Compound & System & Method & Remark & Core-level Cu 2p3/2 binding-energy shift (relative to the substrate's own line) [eV] \\
\hline
clean Cu$_2$O(111) & surface Cu atom (bonded to H and O, and to C of the adsorbate; 0.6 Å below the adsorbate-free surface's top heavy atom) beside reacted AlEt3 (split into C4H10Al (on Cu and O) and C2H5O (with O from the slab, with no bond to the surface)), 0.81 nm⁻² coverage & HSE06 ΔSCF on r2SCAN+rVV10 geometries & its lab check passed, but had no case like this; another termination may be more stable; the surface is metastable, as it has a lower form; other products may be lower; less sure for a transition metal in a compound & 0.75 \\